Simulation summary

Formula	Case	Method	Remark	Distance from Mo to its nearest atom [Å]
an extra Mo atom in amorphous ZrSiO4	charge +4, mean over cells' lowest sites	DFT (r2SCAN)	this method missed its lab check; a learned potential made the glass	1.82